{"formula": "AlB2-type NbB2", "sg": "P6/mmm", "case": "+2.25% shear strain between [1-100] and [11-20]", "xc": "DFT-PBEsol", "N(E) within ~0.2 eV of EF [states/eV per atom]": 0.338, "mean Fermi speed [10⁵ m/s]": 8.210, "strain energy Es [meV/atom]": 3.650, "τ [GPa]": 5.662}